Calculated properties

1. Pt<sub>2</sub>PdNi<sub>3</sub> (P3m1), (11-20) surface plane, 8.0 Å thin film: DFT-HSE06 magnetization M 0.75 μB/atom
2. Mn<sub>3</sub>FeB<sub>4</sub> (Pc): DFT-PBEsol magnetization M 0.82 μB/atom
3. MnCoNiSe<sub>3</sub> (P2<sub>1</sub>/m), nanosheet, 2 monolayers: rVV10 (remark: doubtful) magnetization M 0.14 μB/atom
4. Co<sub>2</sub>PtPd (P4/nmm): DFT-r2SCAN magnetization M 1.17 μB/atom
5. CoAgCu (C2/m): r²SCAN+rVV10 magnetization M 0.61 μB/atom
6. Li<sub>2</sub>TlMnBr<sub>6</sub> (P-1), (100) surface plane, 15.6 Å thin film: DFT (LDA) magnetization M 0.40 μB/atom
7. Ni7Cu2 (P-31m), (11-20) surface, 8.5 Å film: DFT-HSE06 (remark: doubtful: the cells may be in different spin or electronic states, so their differences needn't come from the stated change) magnetization M 0.66 μB/atom
8. PuAl4 (Imma), (100) surface, 8.8 Å film: DFT-PBEsol (remark: not the ground state) magnetization M 1.13 μB/atom
9. KGeVCl<sub>6</sub> (P312), (11-20) surface plane, 6.5 Å thin film: TASK magnetization M 0.22 μB/atom
10. VOCl (Pmmn), nanosheet, 2 monolayers: r²SCAN+rVV10 magnetization M 0.67 μB/atom
11. HfTiV<sub>2</sub>Se<sub>8</sub> (C2/m): rVV10 magnetization M 0.19 μB/atom
12. RbTlLiMnH6 (P3m1): rSCAN magnetization M 0.20 μB/atom
13. CoPdNi<sub>3</sub> (R3m), (11-20) surface plane, 6.3 Å thin film: DFT-r2SCAN magnetization M 0.92 μB/atom
14. Ti<sub>3</sub>FeCoIr (I4/mmm): DFT (LDA) magnetization M 0.23 μB/atom
15. TaCo<sub>3</sub> (I4/mmm): DFT-r2SCAN magnetization M 0.74 μB/atom
16. RbLiRhF<sub>6</sub> (P312), (11-20) surface plane, 10.5 Å thin film: DFT-HSE06 magnetization M 0.11 μB/atom
17. MnFe<sub>3</sub>Sn<sub>2</sub>F<sub>12</sub> (C2): DFT-PBEsol magnetization M 0.94 μB/atom
18. UAsS (P4/nmm), (100) surface plane, 9.5 Å thin film: DFT (LDA) magnetization M 0.74 μB/atom
19. FeZn<sub>2</sub> (I4/mmm), (110) surface plane, 9.1 Å thin film: DFT-r2SCAN magnetization M 0.89 μB/atom
20. GdYNb<sub>2</sub>O<sub>8</sub> (I-4m2): BEEF-vdW magnetization M 0.58 μB/atom
21. KMoPO<sub>5</sub>Cl (P4/nmm), (100) surface plane, 12.9 Å thin film: HISS magnetization M 0.11 μB/atom
22. CoCu<sub>2</sub> (P-6m2), (11-20) surface plane, 7.4 Å thin film: DFT-PBEsol magnetization M 0.55 μB/atom
23. RbK₂OsO₄ (No. 119), (100) face, slab thickness = 9.5 Å: DFT-r2SCAN magnetization M 0.12 μB/atom
24. Cu3Au-type PtNi<sub>3</sub>, (311) surface plane, 4.3 Å thin film: HISS (remark: doubtful) magnetization M 0.78 μB/atom
25. Sc<sub>2</sub>MnRh<sub>3</sub> (Cmmm): DFT-HSE06 magnetization M 0.77 μB/atom
26. Mn2Ga5 (P4/mbm), (100) surface, 13.0 Å film: DFT-PBEsol magnetization M 0.65 μB/atom
27. CrMoCN (P-3m1), (11-20) surface, 5.5 Å film: r²SCAN+rVV10 (remark: doubtful) magnetization M 0.24 μB/atom
28. beta-RbCrCl<sub>3</sub> (C2/m): r²SCAN+rVV10 (remark: not the ground state) magnetization M 0.80 μB/atom
29. FeRhNi<sub>2</sub> (I4/mmm), (100) surface plane, 3.6 Å thin film: DFT-r2SCAN magnetization M 1.49 μB/atom
30. Mn<sub>3</sub>SiC (I4/mcm): DFT-PBEsol (remark: doubtful) magnetization M 0.17 μB/atom
31. TiRuFeGe (F-43m), (110) surface plane, 4.2 Å thin film: DFT-r2SCAN (remark: doubtful) magnetization M 0.39 μB/atom
32. CoNi<sub>4</sub> (I4/m), (110) surface plane, 11.6 Å thin film: r²SCAN+rVV10 magnetization M 0.99 μB/atom